Relaxed structures from a DFT study of F on C's site next to Sc on Si's site in SiC (P63mc); 4H polytype

They can include metastable forms, forms that only their symmetry keeps from distorting, and reference structures, such as a clean host or a free molecule. Many lattices were held, and may come from another functional. Learned potentials proposed many of the starting structures, and made any amorphous part.

A supercell with the defect (47 C, 1 F, 1 Sc and 47 Si atoms, charge -1, net moment 1 μB), relaxed in r2SCAN:
96
Lattice="9.2337 5.3311 0 -9.2337 5.3311 0 0 5.3311 10.0772" pbc="T T T"
Si -9.215 5.336 0.014
Si -3.091 5.32 0.004
Si 0.032 5.316 0.017
Si -4.596 7.993 0.01
Si 1.573 7.991 0.041
Si -1.513 7.981 0.062
C -1.54 2.676 1.887
C 1.558 2.668 1.861
C -6.164 5.329 1.888
C -3.112 5.345 1.873
C 0.042 5.339 1.884
C 3.087 5.324 1.881
C 6.158 5.329 1.887
C -4.636 7.989 1.907
C -1.514 7.986 1.947
C 1.553 7.988 1.921
C 4.6 8 1.859
C 0.002 10.659 1.889
Si -1.538 4.513 2.429
Si 0.044 1.761 2.453
Si -4.627 4.441 2.517
Si 1.554 4.436 2.519
Si 4.62 4.437 2.522
Si -6.157 7.103 2.53
Si -3.084 7.123 2.524
Si 3.078 7.095 2.521
Si 6.111 7.088 2.454
Si -1.537 9.775 2.53
Si 1.54 9.77 2.53
Si 0.017 7.104 2.551
C -1.545 4.521 4.277
C 6.114 7.099 4.323
C 0.023 12.432 4.319
C 1.539 4.436 4.411
C -6.173 7.11 4.426
C -3.091 7.133 4.399
C 0.001 7.102 4.438
C 3.062 7.099 4.397
C -4.617 9.782 4.418
C -1.54 9.784 4.42
C 1.527 9.779 4.426
C 4.607 9.775 4.406
Si 7.683 8.029 4.487
Si -0.002 5.321 5.039
Si 3.072 5.33 5.045
Si -3.087 5.361 5.021
Si -7.715 8.003 5.045
Si -4.627 8.006 5.047
Si -1.545 8.003 5.046
Si 4.59 7.992 5.032
Si -3.073 10.673 5.043
Si -0.017 10.681 5.045
Si 3.071 10.663 5.049
Si 1.533 7.996 5.052
F 7.702 8.161 6.09
C -0.009 5.309 6.928
C -3.059 5.45 6.861
C 4.511 7.913 6.866
C -4.643 8.005 6.93
C -1.531 8.021 6.929
C 1.515 8.006 6.934
C -6.181 10.635 6.926
C -3.081 10.664 6.927
C -0.013 10.697 6.938
C 3.08 10.657 6.928
C 1.5 13.317 6.936
Si -1.546 6.231 7.538
Si 1.524 6.213 7.544
Sc 6.395 8.728 7.534
Si -3.087 8.891 7.542
Si -0.007 8.909 7.549
Si 3.091 8.866 7.539
Si -4.641 11.545 7.538
Si 4.639 11.543 7.534
Si -6.183 8.876 7.551
Si 1.539 11.551 7.56
Si -1.541 11.566 7.707
Si 0.008 14.205 7.727
C -1.527 6.214 9.449
C 1.546 6.221 9.445
C -6.15 8.88 9.448
C -3.077 8.88 9.443
C 0.015 8.883 9.449
C 3.098 8.881 9.44
C -4.618 11.547 9.443
C 4.634 11.539 9.441
C 1.553 11.554 9.457
C 6.188 8.858 9.637
C -1.521 11.497 9.576
C 0.06 14.224 9.584
Si -4.615 7.987 10.048
Si 1.563 7.998 10.049
Si -1.533 7.994 10.052
Si 6.172 10.632 10.075
Si -6.152 10.66 10.067
Si 3.096 10.653 10.06

A supercell with the defect (47 C, 1 F, 1 Sc and 47 Si atoms, charge -1, net moment 1 μB), relaxed in HSE06:
96
Lattice="9.2337 5.3311 0 -9.2337 5.3311 0 0 5.3311 10.0772" pbc="T T T"
Si -9.216 5.336 0.013
Si -3.092 5.32 0.003
Si 0.033 5.316 0.018
Si -4.595 7.992 0.011
Si 1.574 7.99 0.041
Si -1.512 7.98 0.064
C -1.54 2.676 1.888
C 1.558 2.668 1.86
C -6.164 5.329 1.888
C -3.113 5.346 1.873
C 0.043 5.339 1.885
C 3.087 5.324 1.881
C 6.158 5.328 1.887
C -4.636 7.988 1.907
C -1.514 7.986 1.949
C 1.553 7.988 1.922
C 4.599 8 1.859
C 0.002 10.658 1.889
Si -1.538 4.514 2.427
Si 0.044 1.761 2.452
Si -4.627 4.441 2.517
Si 1.554 4.435 2.519
Si 4.62 4.437 2.521
Si -6.157 7.103 2.53
Si -3.085 7.123 2.523
Si 3.078 7.095 2.521
Si 6.11 7.088 2.453
Si -1.537 9.775 2.529
Si 1.54 9.77 2.53
Si 0.017 7.104 2.552
C -1.546 4.522 4.277
C 6.113 7.099 4.322
C 0.024 12.431 4.319
C 1.539 4.436 4.412
C -6.173 7.11 4.426
C -3.091 7.134 4.398
C 0.001 7.102 4.439
C 3.061 7.098 4.397
C -4.618 9.782 4.418
C -1.54 9.784 4.42
C 1.526 9.779 4.426
C 4.607 9.775 4.406
Si 7.683 8.03 4.487
Si -0.003 5.321 5.038
Si 3.072 5.33 5.045
Si -3.087 5.363 5.019
Si -7.715 8.002 5.045
Si -4.628 8.006 5.047
Si -1.545 8.003 5.045
Si 4.588 7.991 5.03
Si -3.073 10.673 5.043
Si -0.016 10.681 5.045
Si 3.071 10.663 5.048
Si 1.533 7.997 5.052
F 7.702 8.161 6.089
C -0.009 5.309 6.929
C -3.059 5.45 6.861
C 4.511 7.913 6.866
C -4.644 8.005 6.931
C -1.531 8.022 6.929
C 1.515 8.006 6.934
C -6.181 10.635 6.926
C -3.08 10.664 6.929
C -0.014 10.698 6.939
C 3.08 10.657 6.929
C 1.499 13.317 6.937
Si -1.546 6.232 7.538
Si 1.524 6.214 7.545
Sc 6.396 8.728 7.53
Si -3.087 8.891 7.542
Si -0.007 8.91 7.549
Si 3.09 8.866 7.538
Si -4.642 11.543 7.538
Si 4.639 11.544 7.534
Si -6.184 8.875 7.551
Si 1.539 11.551 7.561
Si -1.542 11.565 7.709
Si 0.008 14.206 7.728
C -1.527 6.214 9.449
C 1.546 6.22 9.445
C -6.15 8.88 9.448
C -3.077 8.88 9.444
C 0.015 8.883 9.449
C 3.099 8.881 9.44
C -4.618 11.547 9.443
C 4.635 11.539 9.441
C 1.553 11.554 9.457
C 6.189 8.858 9.636
C -1.52 11.497 9.578
C 0.061 14.224 9.585
Si -4.615 7.987 10.047
Si 1.564 7.998 10.048
Si -1.533 7.995 10.052
Si 6.172 10.631 10.075
Si -6.152 10.66 10.067
Si 3.097 10.653 10.059

A supercell with the defect (47 C, 1 F, 1 Sc and 47 Si atoms, charge -1, net moment 1 μB), relaxed in PBEsol:
96
Lattice="9.2337 5.3311 0 -9.2337 5.3311 0 0 5.3311 10.0772" pbc="T T T"
Si -9.216 5.339 0.014
Si 0.032 5.318 0.013
Si -4.596 7.993 0.003
Si 1.577 7.99 0.043
Si -1.512 7.984 0.054
C -1.54 2.677 1.891
C 1.557 2.669 1.86
C -6.167 5.328 1.888
C -3.117 5.348 1.869
C 0.043 5.34 1.881
C 3.086 5.324 1.881
C 6.158 5.329 1.888
C -4.637 7.99 1.902
C -1.516 7.986 1.943
C 1.553 7.987 1.924
C 4.6 7.999 1.864
C -0.001 10.657 1.889
Si -1.54 4.516 2.42
Si 0.043 1.761 2.452
Si -4.628 4.441 2.517
Si 1.553 4.435 2.52
Si 4.62 4.436 2.521
Si -6.157 7.103 2.529
Si -3.086 7.123 2.52
Si 3.079 7.094 2.524
Si 6.115 7.09 2.462
Si -1.539 9.773 2.529
Si 1.538 9.769 2.53
Si 0.015 7.103 2.551
C -1.548 4.53 4.271
C 6.122 7.104 4.346
C 0.028 12.428 4.321
C 1.538 4.436 4.411
C -6.172 7.109 4.425
C -3.093 7.134 4.397
C 0 7.102 4.44
C 3.064 7.098 4.402
C -4.618 9.782 4.418
C -1.541 9.782 4.421
C 1.526 9.778 4.426
C 4.606 9.775 4.406
Si 7.692 8.037 4.49
Si -0.004 5.322 5.039
Si 3.072 5.328 5.047
Si -3.089 5.362 5.018
Si -7.712 8.001 5.045
Si -4.628 8.005 5.048
Si -1.547 8.001 5.046
Si 4.59 7.995 5.036
Si -3.074 10.669 5.048
Si -0.016 10.679 5.045
Si 3.07 10.662 5.048
Si 1.533 7.996 5.054
F 7.786 8.23 6.116
C -0.013 5.298 6.93
C -3.063 5.439 6.863
C 4.51 7.916 6.875
C -4.647 7.997 6.932
C -1.534 8.015 6.929
C 1.51 8.003 6.936
C -6.182 10.632 6.928
C -3.084 10.656 6.929
C -0.019 10.697 6.938
C 3.076 10.653 6.929
C 1.499 13.314 6.935
Si -1.548 6.226 7.541
Si 1.521 6.209 7.545
Sc 6.386 8.724 7.514
Si -3.09 8.883 7.542
Si -0.012 8.909 7.55
Si 3.084 8.866 7.542
Si -4.641 11.541 7.541
Si 4.634 11.537 7.536
Si -6.185 8.871 7.552
Si 1.537 11.548 7.56
Si -1.55 11.567 7.695
Si 0.021 14.202 7.728
C 1.545 6.221 9.444
C -6.149 8.88 9.449
C -3.078 8.88 9.443
C 0.013 8.884 9.449
C 3.096 8.882 9.44
C -4.621 11.547 9.441
C 4.634 11.539 9.442
C -1.527 6.216 9.45
C 1.553 11.555 9.455
C 6.189 8.861 9.616
C -1.523 11.503 9.568
C 0.062 14.226 9.584
Si 1.562 7.999 10.048
Si -4.614 7.986 10.05
Si -1.534 7.996 10.053
Si 6.172 10.634 10.072
Si -6.154 10.659 10.068
Si -3.094 10.653 10.075
Si 3.095 10.654 10.061

A supercell with the defect (47 C, 1 F, 1 Sc and 47 Si atoms, charge -1, net moment 1 μB), relaxed in RPBE:
96
Lattice="9.2337 5.3311 0 -9.2337 5.3311 0 0 5.3311 10.0772" pbc="T T T"
Si -9.216 5.338 0.012
Si -3.094 5.32 0.004
Si 0.034 5.315 0.019
Si -4.596 7.993 0.006
Si 1.575 7.99 0.043
Si -1.513 7.981 0.056
C -1.54 2.677 1.892
C 1.56 2.67 1.857
C -6.166 5.329 1.888
C -3.116 5.347 1.875
C 0.044 5.339 1.888
C 3.087 5.324 1.881
C 6.158 5.327 1.885
C -4.637 7.99 1.904
C -1.515 7.986 1.946
C 1.552 7.988 1.924
C 4.598 8.001 1.86
C 0 10.656 1.886
Si 0.047 1.759 2.447
Si -1.54 4.515 2.428
Si -4.629 4.441 2.519
Si 1.555 4.435 2.521
Si 4.62 4.437 2.521
Si -6.157 7.103 2.529
Si -3.085 7.124 2.522
Si 3.079 7.094 2.523
Si 6.109 7.088 2.454
Si -1.538 9.774 2.528
Si 1.538 9.769 2.53
Si 0.016 7.104 2.554
C -1.547 4.523 4.284
C 6.112 7.1 4.329
C 0.034 12.426 4.31
C 1.539 4.436 4.412
C -6.171 7.11 4.426
C -3.092 7.134 4.399
C 0 7.102 4.441
C 3.061 7.098 4.399
C -4.617 9.783 4.418
C -1.54 9.784 4.42
C 1.526 9.778 4.427
C 4.606 9.775 4.407
Si 7.689 8.026 4.47
Si -0.002 5.321 5.041
Si 3.072 5.33 5.047
Si -3.089 5.363 5.02
Si -7.713 8.001 5.044
Si -4.628 8.007 5.048
Si -1.546 8.003 5.046
Si 4.589 7.993 5.032
Si -3.073 10.673 5.044
Si -0.016 10.681 5.044
Si 3.07 10.663 5.049
Si 1.533 7.996 5.054
F 7.759 8.124 6.103
C -0.011 5.303 6.93
C -3.062 5.448 6.863
C 4.51 7.917 6.87
C -4.646 8.006 6.932
C -1.533 8.021 6.93
C 1.511 8.008 6.936
C -6.181 10.636 6.927
C -3.077 10.669 6.929
C -0.019 10.703 6.938
C 3.077 10.658 6.929
C 1.495 13.318 6.935
Si -1.546 6.231 7.54
Si 1.522 6.213 7.544
Sc 6.392 8.73 7.519
Si -3.088 8.893 7.542
Si 3.087 8.868 7.54
Si -4.64 11.545 7.541
Si 4.635 11.544 7.536
Si -6.188 8.876 7.551
Si -0.011 8.914 7.55
Si 1.537 11.552 7.561
Si -1.543 11.572 7.713
Si 0.005 14.202 7.729
C -1.527 6.216 9.45
C 1.546 6.222 9.443
C -6.151 8.881 9.447
C -3.078 8.881 9.443
C 0.014 8.884 9.449
C 3.099 8.883 9.438
C -4.619 11.547 9.443
C 4.634 11.54 9.441
C 1.553 11.555 9.457
C 6.188 8.859 9.623
C -1.521 11.496 9.58
C 0.061 14.224 9.586
Si -4.615 7.987 10.047
Si 1.564 7.999 10.046
Si -1.533 7.997 10.053
Si 6.172 10.633 10.07
Si -6.154 10.66 10.067
Si 3.096 10.654 10.06
